Calculated properties

When a two-dimensional crystal of CoSI [C2/m, no. 12] (1-layer) is calculated with rev-vdW-DF2, the electron affinity (EA) is 4.70 eV.
When a two-dimensional crystal of SbAsTe₃ [Pnma, no. 62] (N = 3 layers) is calculated with PBEsol+D3, the electron affinity (EA) is 4.00 eV.
We ran DFT (r2SCAN) on a neutral missing O atom (site 1 of 3) in a sheet of PdN₂O₆ (calculated in a cell of 36 atoms) (remark: doubtful) and found that its electron affinity (EA) is 5.35 eV.
We ran hybrid DFT (HSE06) on a (100) slab of Cs₂NiH₄ [I4/mmm, no. 139] (12.2 Å thick film) and found that its electron affinity (EA) is 1.39 eV.